When KBa₆Ag₃Te₁₄ (P6₃/mcm) is calculated with r²SCAN+rVV10, the theoretical electronic band gap is 1.11 eV.
We ran HSE on Ge₅Te₄Se (R3m) and found that its theoretical electronic band gap is 0.77 eV.